DFT results

1. sapphire (Al2O3), pair made of Al-site Si and an O monovacancy, charge -1, atom: O with 1 Si at 1.84 Å and 3 Al at 1.86 to 2.14 Å, 1.8 Å from the defect: r²SCAN ΔSCF (remark: such values missed their lab check) core-level O 1s binding-energy shift (relative to the perfect crystal) -0.03 eV, initial-state part of the O 1s shift (relative to the perfect crystal) 0.33 eV, final-state (screening) part of the O 1s shift (relative to the perfect crystal) -0.36 eV
2. gaseous LuBr2⁻, singlet, anion of: lutetium dibromide: ωB97X-D3(BJ) zero-point energy 0.026 eV
3. CH3CH(CH3)NCH2 adsorbed on the (010) surface of NiSi with mixed Ni/Si termination (lattice parameters b < a < c): optB88-vdW//rev-vdW-DF2 (remark: the same calculation in rev-vdW-DF2 missed its lab check on binding energies) harmonic free energy of adsorption at 10 Pa (200 °C) -1.11 eV, harmonic free energy of adsorption at 10 Pa (300 °C) -0.82 eV, harmonic free energy of adsorption at 10 Pa (400 °C) -0.54 eV
4. β-Si3N4, Si-site Ta, q = +1: PBEsol (remark: its small supercell probably lowers the symmetry) distance from Ta to N (the 3 nearest N) 1.91 Å, stretching force constant between Ta and N (the 3 nearest N) 23.7 eV/Å², distance from Ta to N (the 4th nearest N) 1.93 Å, stretching force constant between Ta and N (the 4th nearest N) 21.5 eV/Å²
5. α-quartz SiO2 (space group P3221), interstitial Pt: DD-RSH-CAM (remark: a lower state may be missing; a further charge may be stable; the carriers may be the host's own; a charge may not be stable; this method missed its lab check) highest stable charge 3 e
6. amorphous InGaZnO_x (In/Ga/Zn molar ratio 5/1/6), Ga atom (neighbours O at 1.81, 1.87, 1.93 and 1.98 Å; H at 1.83 Å; nearest metal In at 3.01 Å; 1.83 Å from the defect) at an O vacancy holding one H (charge +1; as H on metal; the missing O was bonded to 1 In, 1 Ga and 2 Zn; nearest metals Ga at 1.8 Å, Zn at 2.0 Å, In at 2.1 Å, Zn at 2.7 Å and Zn at 3.0 Å): LAK ΔSCF on r²SCAN geometries (remark: not checked against measurements; a learned potential made the glass; without the cell's charged background, about 0.2 eV higher per unit of positive charge) core-level Ga 2p binding-energy shift (relative to its element's mean in the defect-free film) 0.20 eV
7. amorphous In-Ga-Zn oxide (In:Ga:Zn = 2:1:3), H atom (of a hydroxyl; nearest O at 1.009 and 1.60 Å; its O has Zn at 1.97 Å (which has 4 O), Ga at 2.18 Å (5 O), In at 2.26 Å (6 O)) at interstitial H (charge -1; as a hydroxyl; nearest metals Ga at 2.4 Å, Zn at 2.5 Å, Zn at 2.5 Å, In at 2.5 Å and Zn at 2.6 Å): r2SCAN (remark: such values missed their lab check, which had only other elements; a learned potential made the glass; it may ionize in a larger cell; metals trap two of the electrons, and in HSE06 such forms are almost never as stable as charge +1; includes a lasting rearrangement of the glass) quadrupole coupling C_Q of ²H 0.167 MHz, field-gradient asymmetry η 0.06
8. amorphous In-Ga-Zn oxide (In:Ga:Zn = 10:1:1), In atom (bonded to 5 O; to 6 O without the defect; 2.31 Å from the defect) at an O vacancy (charge 0; the missing O was bonded to 3 In; nearest metals In at 1.9 Å, In at 2.0 Å, In at 2.3 Å, In at 3.5 Å and In at 3.8 Å): r2SCAN (remark: such values missed their lab check, which had only other elements; a learned potential made the glass; it may ionize in a larger cell) quadrupole coupling C_Q of ¹¹⁵In 167 MHz, field-gradient asymmetry η 0.86